Zr2Br3Cl3 (Pm) was studied in DFT-HSE06, where its calculated band gap equals 0.94 eV. Sr2AmNbO6 (P21/c) was studied in DFT-r2SCAN, where its mean Bader charge (Sr) equals 1.61 e, its mean Bader charge (Am) equals 2.05 e, its mean Bader charge (Nb) equals 2.85 e and its mean Bader charge (O) equals -1.35 e. monoclinic La₂NiGeN (P2₁/m, No. 11) was studied in DFT-r2SCAN, where its quadrupole coupling size (Ge) equals 29.2 MHz, its highest NQR line (Ge) equals 4.82 MHz, its field gradient Vzz (N) equals -0.54 ×10²¹ V/m², its field gradient's asymmetry (N) equals 0.19, its quadrupole coupling size (N) equals 0.267 MHz and its highest NQR line (N) equals 0.213 MHz. Mg4PdAg2Au (R-3m) was studied in DFT-r2SCAN, where its permittivity at 633 nm (ε1) equals -13 and its permittivity at 633 nm (ε2) equals 12. Within DFT-r2SCAN, trigonal Sc₂NiPt₃Ga₂ (P3m1, No. 156) is found to have an interband ε2 (3 eV) of 14 and an interband ε2 (5 eV) of 7.7. Within DFT-HSE06, rhombohedral AcZnGeI (R3̄m, No. 166) is found to have a calculated band gap of 0.87 eV. orthorhombic YIrAl₂ (Cmcm, No. 63) was studied in DFT-r2SCAN, where its colour CIELAB (L*) equals 78, its colour CIELAB (a*) equals 1, its colour CIELAB (b*) equals 8 and its colour CIELAB (C*) equals 8. Within DFT-r2SCAN, ScIr6Ga5 (Immm) is found to have a volume of 14.2 Å³ per atom. Within DFT-r2SCAN, the 193Ir nuclear gamma resonance (NGR) spectrum of orthorhombic Y₃Ir₂Si₂ (Pbcm, No. 57) is found to have an isomer shift against Ir metal (Ir) of 1.05 mm/s. rhombohedral TiV₂C₂ (R3̄m, No. 166) was studied in DFT-r2SCAN, where its volume equals 10.6 Å³ per atom. Zr6Ni16Si7 (Fm-3m) was studied in DFT-r2SCAN, where its mean Bader basin volume (Zr) equals 13.8 Å³, its mean Bader basin volume (Ni) equals 12.5 Å³ and its mean Bader basin volume (Si) equals 12.4 Å³. trigonal Rb₃SrNp₂O₉ (P3̄m1, No. 164) was studied in DFT-r2SCAN, where its calculated band gap equals 0.00 eV.